First-principles data

- WRu2Ag (space group Ama2, #40): DFT (PBEsol) B0 277 GPa
- In6AlAs7 (space group R3m, #160): DFT (PBEsol) B0 57 GPa
- Ca6ZrS8 (space group Fm-3m, #225): PET-OMat-S (machine-learned potential) B0 51 GPa
- SrZn2As2 (space group P-3m1, #164): DFT (PBEsol) B0 61 GPa